First-principles data

We ran r2SCAN+rVV10 on the short-circuited Mo(110)/Pca2_1-HfO₂(001)/Mo(110) heterostructure (6 cation planes thick, bcc Mo strained to fit the film, abrupt single-domain model, polarization counted from cubic fluorite, at the interface that the polarization points away from) (remark: not checked against measurements) and found that its N_contacts/A for O(film)–Mo(electrode) is 19.1 per nm², its shortest O(film)–Mo(electrode) distance is 2.06 angstrom, its average contact length d_avg from oxygen in the film to molybdenum in the electrode is 2.19 angstrom, its N_contacts/A for Hf(film)–Mo(electrode) is 28.0 per nm², its shortest Hf(film)–Mo(electrode) distance is 2.95 angstrom and its average contact length d_avg from hafnium in the film to molybdenum in the electrode is 3.44 angstrom.